{"compound": "1T-VSe2", "space_group": "P-3m1", "system": "Bi substituting for Se, 1 in 18", "method": "r²SCAN+D3(BJ)", "remark": "doubtful: the cells may differ in a second way, such as a distortion that only some of them made, so their differences needn't come from the stated change", "lattice parameter c [angstrom]": 6.111, "change in cell volume per atom [%]": 2.556}
{"compound": "YZrBi", "space_group": "I4/mmm", "method": "HSE03+SOC", "calculated band gap [eV]": 0.00}